DFT results

formula, symmetry, theory, remark, energy of mixing from HfRe2 and ZrRe2 in the P63/mmc structure [meV/atom]
HfZr3Re8, P3m1, vdW-DF-C09, doubtful: it includes the strain energy of another functional's geometry, -0.085